Calculated properties

| formula | space group | functional | formation energy per atom [eV per atom] |
|---|---|---|---|
| Sr2AlGe3 | Fmmm | r²SCAN | -0.50 |
| La5CoRh | P2_1/m, #11 | r²SCAN | -0.24 |
| Y6GeSe5 | C2/m, #12 | r²SCAN | -1.93 |
| Cs2Co2Mo3O12 | P2_12_12_1, #19 | r²SCAN+U | -1.95 |
| Na3CuH4 | Pmn2_1, #31 | r²SCAN | -0.20 |
| Cs3Mg2HgF9 | P-3m1, #164 | r²SCAN | -3.06 |
| Rb2TeOF4 | Cmcm, #63 | r²SCAN | -2.45 |
| Ca2AcRuO6 | Pc | r²SCAN | -2.71 |
| Ba2CeCu2Se5 | C2/m | r²SCAN+rVV10 | -1.65 |
| pyrochlore Tl2Ge2O7 | - | r²SCAN | -1.35 |
| Na2HoYSe4 | P2/m | r²SCAN+rVV10 | -1.99 |
| Mn2FeB2 | P4/mbm | r²SCAN | -0.34 |
| Zn4MnS5 | Cm, #8 | r²SCAN | -1.00 |
| Cr3Pd12Zn | P4/mmm, #123 | r²SCAN | -0.20 |
| Ba2In7Ga | P-4m2, #115 | r²SCAN | -0.50 |
| C13H10BrN3O | P-1, #2 | r²SCAN+rVV10 | -0.09 |
| SrLa4Y3Te8 | R-3m, #166 | r²SCAN+rVV10 | -1.74 |
| La2ZnIn | P4/mmm | r²SCAN | -0.48 |
| Ba2Pd2Al3 | C2/m, #12 | r²SCAN | -0.62 |
| Li4RhTiO6 | C2, #5 | r²SCAN | -2.21 |
| LiSc2TaO6 | R3, #146 | r²SCAN | -3.36 |
| FeRh6Zn5 | Immm, #71 | r²SCAN | -0.42 |
| PdGeSb | P2_1/c, #14 | r²SCAN | -0.28 |
| Rb3K2PuO6 | C2/m, #12 | r²SCAN+U | -2.07 |